La2CoSi (R3m), (11-20) slab, 4.0 Å film by DFT (LDA) → density of states within about 0.2 eV of the Fermi energy 0.946 states/eV per atom
Mg3Zr4 (P6_3/m), (0001) slab, 9.9 Å film by hybrid DFT (HSE06) → density of states within about 0.2 eV of the Fermi energy 0.782 states/eV per atom
Y3NiIn2Ga3 (P-62m), (10-10) slab, 18.4 Å film by r2SCAN+rVV10 → density of states within about 0.2 eV of the Fermi energy 0.443 states/eV per atom
Np2Pd2In (P4/mbm), (100) slab, 7.5 Å film by DFT (LDA) (remark: not the ground state; doubtful) → density of states within about 0.2 eV of the Fermi energy 3.742 states/eV per atom
MnGeTe3 (R-3), freestanding sheet, 1 layer by rVV10 → density of states within about 0.2 eV of the Fermi energy 0.625 states/eV per atom, spin polarization ratio near the Fermi energy 64.42 %, largest on-site spin moment 3.487 Bohr magnetons
RhCoCuAl3 (Amm2), (010) surface, 6.2 Å film by MS-B86bl → density of states within about 0.2 eV of the Fermi energy 0.385 states/eV per atom
Ni5SnAs2 (Immm) by MS-PBEl → density of states within about 0.2 eV of the Fermi energy 0.655 states/eV per atom
BaCu4As2 (R-3m), (10-10) slab, 6.0 Å film by DFT (PBEsol) → density of states within about 0.2 eV of the Fermi energy 0.350 states/eV per atom
BaIrPtGa2 (P4/nmm), (100) surface, 4.4 Å film by optB88-vdW → density of states within about 0.2 eV of the Fermi energy 0.636 states/eV per atom
NiGe (P4/nmm), (001) slab, 9.6 Å film by r2SCAN+rVV10 (remark: doubtful) → density of states within about 0.2 eV of the Fermi energy 0.581 states/eV per atom
NiPS (P2_1/c), (010) slab, 8.2 Å film by DFT (r2SCAN) → density of states within about 0.2 eV of the Fermi energy 0.399 states/eV per atom
Sc2NiAg (P4/mmm) by r2SCAN+rVV10 → density of states within about 0.2 eV of the Fermi energy 0.680 states/eV per atom, mean carrier speed at the Fermi energy 5.252 10⁵ m/s